Simulation summary

At the r²SCAN level, VNb2Te4 in C2/m, no. 12 shows a magnetization M of 0.00 μB per atom.
According to r²SCAN, Zr2Y5N6F2 in R-3m, no. 166 has a magnetization M of 0.00 μB per atom.